According to RPBE//r2SCAN+rVV10, the reaction Mg(HCOO)* + Cl* + HCOOH(g) → Mg(HCOO)2* + HCl(g) at a top Mg atom (originally bonded to 5 Cl) on MgCl<sub>2</sub> surface with (10-14) orientation (simulation cell with a 1.56 nm² cross-section parallel to the surface) (remark: not checked against measurements) has a reaction energy for uptake of the ligand of 0.15 eV.
At the harmonic transition-state theory on r2SCAN+rVV10//rev-vdW-DF2 level, acac transfer from adsorbed Al(acac)(CH<sub>3</sub>) to the Al/Co-terminated CoAl(110) surface to leave adsorbed Al(CH<sub>3</sub>) (acac: acetylacetonate) (remark: the same calculation in rev-vdW-DF2 missed its lab check on barriers; the program warned about an electronic state; the saddle has no imaginary mode on a rigid slab; DFT didn't follow the whole path; the slab's lower magnetic state isn't used) shows a 200 °C forward rate constant, log10(k/s⁻¹) of 4.6, a 300 °C forward rate constant, log10(k/s⁻¹) of 6.2 and a 400 °C forward rate constant, log10(k/s⁻¹) of 7.3.
According to transition-state theory on r2SCAN+rVV10, the reaction O-H* + HfCp(OMe)3 → O-Hf(C5H5)(OMe)2* + MeOH (HfCp(OMe)3 = (cyclopentadienyl)trimethoxohafnium) on β-Si3N4(0001) with 6.0 OH and 6.0 NH per nm² (1.50 nm² cell, gas at 10 Pa) (remark: this method missed its lab check on sticking probabilities; the slab has a lower form) has an Arrhenius activation energy E<sub>a</sub> with the adsorbed state as initial state, T = 250 °C of 0.25 eV, a log10 of the attempt frequency for reaction from the adsorbed state in s⁻¹ at 250 °C of 13.1, a log10 of the forward rate constant from the adsorbed state (s⁻¹) at 250 °C of 10.7, a log k<sub>b</sub> (base 10, backward reaction, s⁻¹) at 250 °C of 7.2 and a log10 of the reaction probability at 250 °C of -0.2.
According to PBEsol ΔSCF on r2SCAN+rVV10 geometries, a C atom (bonded to 3 H and O) of intact adsorbed MeOH on clean m-HfO<sub>2</sub>(-111) (areal coverage of 0.76 per square nanometer) (remark: not checked against measurements) has a C 1s BE shift referenced to C with 3 H and one O as bonded neighbours in methanol vapour of -0.75 eV.
According to optB88-vdW//r2SCAN+rVV10, hexamethyldisilazane adsorbed on bare W(110) (1.13 nm² cell) (remark: not checked against measurements) has an E<sub>ads</sub> of the molecule (negative = bound) of -0.77 eV.
At the PBEsol (partly with r2SCAN force constants) + Boltzmann transport (3- and 4-phonon and isotope scattering) level, zincblende indium(III) phosphide (remark: only informally compared with measurements) shows a k<sub>L</sub> (T = 300 K, boundary scattering length 20 nm) of 4.64 W/(m K), a k<sub>L</sub> (T = 300 K, boundary scattering length 100 nm) of 12.3 W/(m K) and a k<sub>L</sub> (T = 300 K, boundary scattering length 1000 nm) of 30.4 W/(m K).
At the LAK on r2SCAN geometries level, an In atom (neighbours O at 2.17, 2.17, 2.19, 2.24, 2.28 and 2.31 Å; nearest metal Ga at 3.14 Å; 3.12 Å from the defect) at interstitial H (charge +1; as a hydroxyl; nearest metals Ga at 2.3 Å, In at 2.5 Å, In at 2.8 Å, In at 3.1 Å and Zn at 3.2 Å) in a-InGaZnO<sub>4</sub> cooled at a rate of 3 × 10¹² K/s (remark: such values missed their lab check, which had only other elements; a learned potential made the glass) shows an indium-115 quadrupolar coupling C_Q of 144 MHz and a quadrupolar asymmetry parameter η<sub>Q</sub> of 0.82.
According to r²SCAN, an O atom (bonded to 4 In; 2.73 Å from the defect) at interstitial H (charge -1; as a hydroxyl; nearest metals Zn at 2.4 Å, Ga at 2.5 Å, In at 2.6 Å, In at 2.7 Å and In at 2.8 Å) in a-InGaZnO (In:Ga:Zn = 5:1:3) (remark: not checked against measurements; a learned potential made the glass; metals trap two of the electrons, and in HSE06 such forms are almost never as stable as charge +1; without the cell's charged background, about 0.2 eV higher per unit of positive charge; with the core hole its sign may differ) has an initial-state ΔBE(O 1s) vs. the O mean in the defect-free film of 0.10 eV and an initial-state O 1s core-level binding energy shift relative to the same atom in the defect-free structure of -0.14 eV.
According to HISS, V_O near the a-HfO<sub>2</sub>/a-Al<sub>2</sub>O<sub>3</sub> interface (interface 2, depth 3.0 Å into a-HfO<sub>2</sub>, 2 hafnium neighbors) (remark: one site in one model; shallow levels aren't counted; a lower structure may be missing) has a stable charge state q at E<sub>F</sub> = E<sub>V</sub> (amorphous HfO<sub>2</sub>) of 2 e and an equilibrium defect charge in the n-type limit, E<sub>F</sub> = E<sub>C</sub> of amorphous HfO<sub>2</sub> of 0.00 e.
According to ωB97M-V//ωB97X-D3(BJ), the gas-phase ion-pair formation e⁻ + C4F10 → CF3CFCF2CF3⁺ (rearranged) + F⁻ + e⁻ (parent molecule: decafluorobutane) (remark: not checked against measurements) has an E<sub>th</sub> (thermochemical, 0 K) of 10.94 eV.
At the ωB97M-V/C-PCM//B3LYP-D4 with no outer waters level, the reaction [Mn(H<sub>2</sub>O)<sub>6</sub>]²⁺ + C<sub>4</sub>H<sub>4</sub>O<sub>6</sub>²⁻ ⇌ [Mn(C<sub>4</sub>H<sub>4</sub>O<sub>6</sub>)(H<sub>2</sub>O)<sub>3</sub>] + 3 H<sub>2</sub>O in aqueous solution (ligand, in any protonation state: L-tartrate) (remark: the same calculation in ωB97M-V/SMD missed its lab check) shows a log stability constant (log₁₀ K) at 25 °C of 14.8.
According to LAK on r2SCAN geometries, an O atom (bonded to 1 In, 1 Ga and 2 Zn; 2.99 Å from the defect) at an O vacancy holding two H (charge 0; as two H on metals; the missing O was bonded to 2 In and 2 Zn; nearest metals Zn at 2.0 Å, In at 2.1 Å, In at 2.2 Å, Zn at 2.5 Å and Zn at 3.4 Å) in a-InGaZnO (In:Ga:Zn = 2:1:1) (remark: such values missed their lab check; a learned potential made the glass) has a ¹⁷O quadrupole coupling constant (C_Q) of -1.15 MHz.